Computed values

Within HSE06, W on the Si site in 4H-silicon carbide (4H polytype, charge -1, spin 3/2, on the hexagonal site of Si, about C3v symmetry, nucleus: C with 4 Si at 1.88 to 1.91 Å, 4.74 Å from the atom with the most spin, mean of 3 alike) is found to have an A(¹³C) principal value (smallest in magnitude) of 10.9 MHz, an intermediate-magnitude principal value of the ¹³C hyperfine tensor of 10.9 MHz, a largest-magnitude principal value of the ¹³C hyperfine tensor of 12.7 MHz and a core spin-polarisation contribution to the ¹³C Fermi contact term of -0.25 MHz.